DFT results

[r²SCAN+U] tetragonal InMoOF₂ [P4/mmm, #123]: electron effective mass m* = 0.38 m₀